Simulation summary

| compound | space group | system | theory | remark | result |
|---|---|---|---|---|---|
| the Σ3 (44-5)/(-2-27)[1-10] asymmetric tilt grain boundary in fcc Al | - | - | DFT-r2SCAN | - | shortest Al-Al distance 2.69 Å |
| the reaction O2* → 2 O* on Ru(0001) precovered with 1.9 (Cp) per nm² | - | 1.59 nm² cell | r2SCAN+rVV10//rev-vdW-DF2 | the same calculation in rev-vdW-DF2 missed its lab check on clean surfaces' barriers; an adsorbed state may be short-lived; the saddle is mainly another motion than the bond's breaking | activation barrier from the adsorbed reactant 0.21 eV |
| isolated neutral Ag–Cs diatomic system | - | lowest-lying state found, unrestricted orbitals | scalar-relativistic r2SCAN | - | expectation value of S² (0.8 Å apart) 2.06; expectation value of S² (0.9 Å apart) 0.00; expectation value of S² (1 Å apart) 0.00; expectation value of S² (1.1 Å apart) 0.00; expectation value of S² (1.2 Å apart) 0.00; expectation value of S² (1.3 Å apart) 0.00 |
| gaseous Ti(OiPr) | - | name: isopropoxotitanium | ωB97M-V//ωB97X-D3(BJ) | the doublet is spin-contaminated, so the true gap may differ much; a ground state's spin is unsure | electronic energy of the doublet relative to the quartet -0.08 eV |
| N_O in a-InGaZnO₄ (cooling rate 3 K/ps) | - | nearest neighbors of the original O atom: Ga (1.85 Å), Zn (1.96 Å), In (2.16 Å), In (2.38 Å), E_F = E_C, vs. ½N₂ and ½O₂ | DD-PBE0 | a learned potential made the glass; not checked against measurements, and a related check on crystals missed; a single hole may be bound too weakly; one site in one model | formation energy (charge 0) 5.09 eV |
| layer of adsorbed Cl atoms on Mo/Si-terminated tetragonal MoSi₂(110) | - | A = 1.25 nm² | optB88-vdW//rev-vdW-DF2 | not checked against measurements; the surface itself rearranges | mean formation energy per adsorbate (12.0 per nm², against Cl2(g)) -1.46 eV |
| gallium-doped wurtzite Al₀.₆₇Sc₀.₃₃N (25% of cation sites) | - | no applied stress, one SQS realization with cell contents Al₂₀Sc₁₆Ga₁₂N₄₈ | DFT-HSE06 | not checked against measurements | lattice constant a 3.275 Å; lattice constant c 5.084 Å |
| gas-phase reaction WCl5(NEt2) → WCl5 + NEt2 | - | - | a collision-limit estimate on PBE0-D3(BJ) | not checked against measurements; spin-orbit coupling is treated only roughly | log10 of an upper bound on the high-pressure rate constant in s⁻¹ (200 °C) -1.1; log10 of an upper bound on the high-pressure rate constant in s⁻¹ (300 °C) 2.5; log10 of an upper bound on the high-pressure rate constant in s⁻¹ (400 °C) 5.1 |
| reaction Rh(acac)(cod)* → Rh(CH3C(O)CHC(CH2)O)(cod)* + H* on Rh(111) precovered with 5.7 NH per nm² | - | 1.57 nm² cell, acac: acetylacetonate, cod: 1,5-cyclooctadiene | r2SCAN+rVV10//rev-vdW-DF2 | the same calculation in rev-vdW-DF2 missed its lab check on clean surfaces' barriers; the slab's lower magnetic state isn't used; it binds differently on the clean surface | energy of the transition state less that on the clean surface, both relative to the gas 2.29 eV |
| the gas-phase reaction Mo(O)HCl2 → MoOCl + HCl | - | - | CCSD(T)//PBE0-D3(BJ) | not checked against measurements | reaction enthalpy at 298 K 240.1 kJ/mol |
| Ni(iPr-amd)2 adsorbed on Al/Ni-terminated NiAl(110) precovered with 12.2 Al per nm² | - | 1.64 nm² cell, iPr-amd: N,N'-diisopropylacetamidinate | rev-vdW-DF2 | - | net Bader charge on the adsorbate -0.31 e; work function change on adsorption -1.29 eV; highest harmonic wavenumber of the adsorbate 3041 cm-1 |
| CH₂CCHCCH* dissociation into CH₂CCH* and CHC* on Mo(111) | - | - | rev-vdW-DF2 | - | C-C distance in the transition state (breaking bond) 2.13 Å; magnitude of the transition state's imaginary frequency (rigid slab) 250 cm-1; net Bader charge on the adsorbate in the transition state -2.36 e; zero-point correction to the forward barrier -0.07 eV |
| Al(CH3CH(CH2)CH3)3 adsorbed on Al-terminated RuAl(100) precovered with 14.9 Al per nm² | - | A = 1.61 nm² | RPBE//rev-vdW-DF2 | the same calculation in rev-vdW-DF2 missed its lab check on clean surfaces; an adsorbed state may be short-lived; the layer is metastable; it binds differently on the clean surface | change in adsorption energy from the clean surface (positive if weaker) 0.09 eV |
| BNB adsorbed on Ir(111) | - | - | rev-vdW-DF2 | this method missed its lab check | formation energy (against BH3(g), NH3(g) and H2(g)) -2.99 eV |
| the gas-phase dissociative ionization e⁻ + Mo(MeCp)(CO)2(NO) → Mo(MeCp)(CO)2⁺ + NO + 2 e⁻ | - | - | PBE0-D3(BJ)//ωB97X-D3(BJ) | not checked against measurements; a ground state's spin is unsure | thermochemical threshold energy at 0 K 10.26 eV |
| TiAl | P4/mmm | suspended (110)-oriented film, 0.7 nm in thickness,, 5 atomic monolayers, Al termination top and bottom, 4-atom cell indexing | PBEsol on rescaled r2SCAN geometries | functionals differ widely on its moments | density of states at the Fermi level 1.14 states/(eV atom) |
| an O vacancy in a stack of monoclinic HfO2(010) between TiN(001) electrodes with 3.7 more O per nm² | - | 2.0 Å from the electrode's outer plane at interface 2, at a site bonded to 2 Hf + 1 Ti, 9.4×10¹³ per cm² | LAK | one site in one model; the defect moves or rebonds away from this site; includes another atom's leaving its site; includes a wider rearrangement of the stack; not checked against measurements | formation energy at the electrode's Fermi level (against O2 molecules) 4.15 eV; scavenging energy to move this site's O into the electrode (negative if favourable) (on an inner site of the electrode's N, which is pushed towards the interface or into it) 5.42 eV; scavenging energy to move this site's O into the electrode (negative if favourable) (in a vacancy of N that the electrode already has) -0.03 eV; energy to move this site's O to the nearer interface (negative if favourable) 1.88 eV |
| gas-phase dissociation SiMe2(OEt) → SiMe(OEt) + CH3 | - | - | r2SCAN-D4//ωB97X-D3(BJ) | not checked against measurements | bond dissociation energy at 0 K 2.29 eV |
| initially bare Ag(111), after adsorbing 1.2 I per nm² | - | 0.86 nm² cell | r2SCAN+rVV10 | - | mean Bader charge (added I bonded to 3 Ag, in an fcc hollow) -0.34 e; mean I-Ag bond length (added I bonded to 3 Ag, in an fcc hollow) 2.889 Å |
| solid C2H10BN (SMILES [BH3-][NH+](C)C) | - | P21/c phase, molecular solid, 4 formula units in each primitive cell | rev-vdW-DF2 | - | density 0.838 g/cm³; lattice constant along the unique axis 5.755 Å; lowest optical phonon wavenumber at Γ 35 cm-1 |
| Be and Sn co-doped wurtzite AlN (4.17% and 4.17% of cation sites, respectively) | - | unstressed single-domain crystal, disorder represented by a single Al₄₄Be₂Sn₂N₄₈ quasirandom cell | DFT-PBEsol | not checked against measurements | elastic constant C11 367 GPa; elastic constant C12 132 GPa; elastic constant C13 105 GPa; elastic constant C33 347 GPa; elastic constant C44 107 GPa |
| oxidative addition Co(CO)₃(g) + H₂O(g) → CoH(OH)(CO)₃(g) | - | - | r2SCAN-D4//ωB97X-D3(BJ) | the same calculation in ωB97M-V missed its lab check on transition metals' reaction enthalpies | reaction enthalpy at 298 K 18.5 kJ/mol |
| diamond cubic Si | - | nearest-neighbor Se(Si)–Se(Si) pair, charge +2, atom: Se with 3 Si at 2.39 to 2.40 Å, part of the defect | HSE06 ΔSCF on r2SCAN geometries | such values missed their lab check, which had only other elements; one k-point can split like atoms by about 0.3 eV; less sure, as charge may have moved towards the hole | core-level Se 3d binding-energy shift (relative to Se on Si's site at charge 0) 0.49 eV |
| cubic-derived (Fm-3m) HfO₂ (111) film with 5 layers of metal ions and vacuum on both sides | - | at -3% biaxial strain, bare, held to its symmetry | LDA on r2SCAN+rVV10 geometries | not checked against measurements | energy of the equally strained crystal that it was cut from relative to the bulk monoclinic (P21/c) phase without strain 199.0 meV per cation |
| PtS₂ monolayer on a polar α-In₂Se₃ monolayer | - | 2×2 overlayer on a (√3×√3)R30° polar substrate strained to fit, octahedral side up, substrate P↓ (away from PtS₂) | rev-vdW-DF2 with spin-orbit coupling | not checked against measurements | calculated band gap 0.55 eV |
| monoclinic As₂Se₃ | P2₁/c | S(Se) defect, 4e Wyckoff site, 2 As neighbours, mean distance 2.41 Å | r2SCAN+rVV10 with HSE06 band edges | - | only stable charge 0.00 e |
| C impurity replacing O at the 180° DW on (010) in the polar o-phase (Pca2_1) of Hf₀.₅Zr₀.₅O₂ | - | X_2^- mode changes sign across the DW, polar layers unshifted (locally Pbca), [001] layered cation ordering, q = -2, O_3c site at (0.25, 0.75, 0.25) in the nonpolar reference cell, 1 defect/53 Å² of DW, DW motion by O shifts across the cation plane | r2SCAN on r2SCAN+rVV10 geometries | not checked against measurements; uncorrected for its images' field, which can attract the wall | barrier for the wall to step through the defect (easier direction) 0.752 eV; barrier for the wall to step through the defect (harder direction) 0.816 eV; highest overall climb for the wall to pass the defect (easier direction) 0.951 eV; highest overall climb for the wall to pass the defect (harder direction) 0.956 eV |
| a-SiO₂ with a surface OH coverage of 4.1 per nm² | - | reaction O-[C3H9Si]* + AlMe2(OiPr) → O-AlMe(OiPr)* + [C3H9Si]Me (AlMe2(OiPr) = isopropoxodimethylaluminium) at a full inhibitor layer of (dimethylamino)trimethylsilane (bound by SiMe3(NMe2) + H* → SiC3H9* + C2H7N; 2.8 per nm²), supercell area of 1.45 nm² | rev-vdW-DF2//r2SCAN+rVV10 | not checked against measurements; one patch of a glass that a learned potential made; the slab has a lower form | transition-state energy (relative to the separated reactants) 1.07 eV; activation barrier (from the adsorbed state) 1.59 eV; reaction energy (from the separated reactants to the adsorbed products) -0.94 eV; reaction energy (from the separated reactants to the separated products) -0.51 eV |
| gaseous Co(iPr-amd)2 | - | iPr-amd: N,N'-diisopropylacetamidinate | PBE0-D3(BJ) | - | dipole moment 0.12 D; HOMO energy -5.37 eV; calculated HOMO-LUMO gap 5.08 eV; zero-point energy 1279.4 kJ/mol; standard entropy at 298 K 775 J/(mol K) |
| the gas-phase dissociation PClBr2⁻ → PBr2⁻ + Cl | - | - | ωB97M-V//ωB97X-D3(BJ) | not checked against measurements | dissociation energy at 0 K 2.99 eV |
| Zn(C₂H₅)* + WCl₅* → Zn(C₂H₅)Cl* + WCl₄* on W(110) | - | - | r2SCAN+rVV10//rev-vdW-DF2 | the same calculation in rev-vdW-DF2 missed its lab check; close to its periodic image, so may depend on the cell's size; only an estimate, as no saddle converged; a reactant or product has no intact minimum | activation barrier from the separately adsorbed reactants 0.54 eV |
| 4H-SiC | P6₃mc | Pt(Si) defect, Si(h) site, total magnetization 2 μ_B (q = 0) and 3 μ_B (q = -1) | DD-r2SCAN | the spin is unsure; from an extrapolated curve; such barriers missed their lab check, and real ones can be far lower | classical capture barrier from the configuration-coordinate curves (hole capture at charge -1) 2.32 eV |